First-principles data

According to HSE06 on r²SCAN geometries, an O atom (bonded to 3 Ga; 2.88 Å from the defect) at an O vacancy (charge 0; the missing O was bonded to 2 Ga and 1 Zn; nearest metals Zn at 1.6 Å, Ga at 1.6 Å, Ga at 1.6 Å, Ga at 3.1 Å and Ga at 3.3 Å) in amorphous In-Ga-Zn oxide (In:Ga:Zn = 1:2:1) (remark: such values missed their lab check; a learned potential made the glass) has a C_Q (e²qQ/h) of ¹⁷O of 6.16 MHz.
At the r²SCAN+rVV10 level, (0001)-oriented wurtzite Al0.67Sc0.33N between shorted (111)-oriented tantalum electrodes (8 cation planes thick, ordered alloy with zigzag chains of the rarer cation, bcc Ta strained to fit the film, single domain, at the interface that the polarization points toward) (remark: not checked against measurements; the electrode is strained by up to 5.3%; an electrode reconstructed; an interface reacted) shows an areal density of N(film)–Ta(electrode) contacts of 8.4 per nm², a minimum N(film)–Ta(electrode) interatomic distance d_min of 2.10 angstrom, an average N(film)–Ta(electrode) bond length of 2.25 angstrom, an areal density of Al(film)–Ta(electrode) contacts of 20.5 per nm², a minimum Al(film)–Ta(electrode) interatomic distance d_min of 2.64 angstrom and an average Al(film)–Ta(electrode) bond length of 3.01 angstrom.